## BaSrSbI [R3m, No. 160]
MS1 results
mean electron effective mass: 0.43 electron masses

## Li2BaGeO4 [I-42m]
BEEF-vdW results
mean electron effective mass: 0.48 electron masses

## Ca$_{5}$MgTe$_{4}$S$_{2}$ [C2/m, No. 12]
r²SCAN results
remark: doubtful
mean electron effective mass: 0.41 electron masses

## BaSrZn2O4 [Amm2]
PBEsol results
mean electron effective mass: 0.32 electron masses

## AsP$_{5}$ [Cm, No. 8], free-standing 2D crystal, 1L nanosheet
LDA results
mean electron effective mass: 0.17 electron masses

## CdZn$_{2}$Se$_{2}$Te [P3m1, No. 156]
PBEsol results
mean electron effective mass: 0.07 electron masses

## BaCuBSe3 [C2/m]
rev-vdW-DF2 results
mean electron effective mass: 0.34 electron masses

## BaSrSi [Pnma, No. 62]
LAK results
mean electron effective mass: 0.18 electron masses

## RbKSe$_{5}$ [Cm, No. 8]
HISS results
mean electron effective mass: 0.68 electron masses

## SrSbVO5 [P-1]
r²SCAN results
mean electron effective mass: 2.51 electron masses

## Pb6Te3Se2S [Pmm2]
rev-vdW-DF2 results
remark: doubtful: the gap is so narrow that the bands may be inverted
mean electron effective mass: 0.14 electron masses

## BeCdGe2As4 [I-4]
r²SCAN results
mean electron effective mass: 0.21 electron masses

## Al$_{2}$AsN [Cm, No. 8]
TPSS results
mean electron effective mass: 0.19 electron masses

## Lu$_{3}$NbO$_{7}$ [Cmcm, No. 63]
PBEsol results
remark: doubtful
mean electron effective mass: 2.33 electron masses

## GeGaSbSe [P3m1, No. 156], free-standing 2D crystal, 2-layer
LDA results
mean electron effective mass: 0.13 electron masses

## LiAgAl$_{2}$S$_{4}$ [I-4, No. 82]
rSCAN results
mean electron effective mass: 0.29 electron masses

## SrCoO6At [P312]
OFR2 results
mean electron effective mass: 1.09 electron masses

## NaBC [P-6m2, No. 187]
PBEsol results
mean electron effective mass: 0.33 electron masses

## Mg$_{3}$NiO$_{4}$ [Cmmm, No. 65]
PBEsol results
mean electron effective mass: 1.19 electron masses

## CaTlTeI [R3m, No. 160]
HISS results
remark: doubtful
mean electron effective mass: 0.82 electron masses

## K4Au4SeS7 [Imm2]
v2-sregTM results
mean electron effective mass: 0.68 electron masses

## ZrTeS4 [C2/m], sheet, 2 layers
MS-B86bl results
remark: doubtful
mean electron effective mass: 0.48 electron masses

## RbAgI$_{2}$ [I-4m2, No. 119]
r²SCAN-L results
mean electron effective mass: 0.29 electron masses

## ScBi2SbSe6 [Cm]
r²SCAN-L results
mean electron effective mass: 0.31 electron masses